Rb<sub>2</sub>PdAs<sub>2</sub> (Cmcm, No. 63)
functional: PBE
volumetric mass density: 4.42 g/cm3
E<sub>hull</sub> (compound itself excluded from the hull): -108 meV/atom
atomisation energy per atom: 2.75 eV atom⁻¹